First-principles data

crystal & case & theory & remark & ⁶⁷Zn quadrupole coupling C_Q (eQV_zz/h) [MHz] \\
\hline
melt-quenched amorphous InGaZnO$_{4}$ (quench rate 270 K/ps) & Zn atom (bonded to 4 O; 3.01 Å from the defect) at an O vacancy holding one H (charge -1; as H on metal; the missing O was bonded to 2 In, 1 Ga and 1 Zn; nearest metals In at 1.9 Å, Ga at 1.9 Å, Zn at 2.0 Å, In at 2.7 Å and Ga at 3.6 Å) & HSE06 on r²SCAN geometries & such values missed their lab check; a learned potential made the glass; it may ionize in a larger cell; metals trap two of the electrons, and in HSE06 such forms are almost never as stable as charge +1 & 24.4 \\